DFT results

At the r2SCAN+rVV10 with dielectric-dependent hybrid r2SCAN band edges level, I-42d ZnSnP2(100) on Fd-3m Si(100), fit 3 (remark: this method missed its lab check) shows a valence band step from the substrate to the film of 0.01 eV and a conduction band step from the substrate to the film of 0.68 eV.